DFT results

zinc-blende SiGe, uniaxial strain ∥ [001]: -3.6% by PBEsol => ΔE vs. the undeformed cell 9.129 meV per atom, uniaxial normal stress (compression negative) -3.611 GPa
SnGe₂Si₂ (Imm2, no. 44), uniaxial strain ∥ [100]: +1.5% by PET-OMat-S (machine-learned potential) => volume 24.8 Å³ per atom
AgAl2S4 (P-42m) by HISS => calculated band-gap energy 0.00 eV
FeTaAs (P6̄2m, no. 189) by HSE06 (remark: doubtful: it relaxed to a cell whose proportions differ from the given one's by over 8%) => electronic density of states near the Fermi level (within about 0.2 eV) 0.281 states/eV per atom, spin polarization near the Fermi level 11.28 %, Hill-averaged shear modulus G_H 53.46 GPa, polycrystalline Young's modulus (Hill) 143.9 GPa, elastic stiffness c11 222.6 GPa, elastic stiffness c12 131.2 GPa